Calculated properties

CsNbMo₂S₆ (P-6); r2SCAN+rVV10; magnetic moment per atom: 0.0 Bohr magnetons per atom
Y₅S₇ (C2/m); r2SCAN meta-GGA; magnetic moment per atom: 0.0 Bohr magnetons per atom
Ni2FeCl7 (C2/m); r2SCAN+rVV10; magnetic moment per atom: 0.0 Bohr magnetons per atom
ZnFeO₂ (Pna2₁); PBE+U; magnetic moment per atom: 0.0 Bohr magnetons per atom
Lu₂Ge₂O₇ (C2/m); HSE06 hybrid DFT; magnetic moment per atom: 0.0 Bohr magnetons per atom
Rb₂CdP₂O₇ (P2₁/c); r2SCAN+rVV10; magnetic moment per atom: 0.0 Bohr magnetons per atom
RbAg₂NbS₄ (Pma2); r2SCAN+rVV10; magnetic moment per atom: 0.0 Bohr magnetons per atom
Gd4Fe9Co5 (R-3m); r2SCAN meta-GGA; magnetic moment per atom: 0.0 Bohr magnetons per atom
RbFe₂P₂ (I4/mmm); r2SCAN+rVV10; magnetic moment per atom: 0.0 Bohr magnetons per atom
YFeN₂ (P4/mmm); r2SCAN meta-GGA; magnetic moment per atom: 0.0 Bohr magnetons per atom
K₄VI₆ (Im-3m); r2SCAN+rVV10; magnetic moment per atom: 0.0 Bohr magnetons per atom
BaRhSF (P4/nmm); DFT (PBE); magnetic moment per atom: 0.3 Bohr magnetons per atom